crystal, symmetry, system, method, remark, top zone-centre optical mode [cm⁻¹]
Pt3Al, Pm-3m, +1.6% biaxial strain in the (110) plane, HISS+SOC, without LO-TO splitting, 220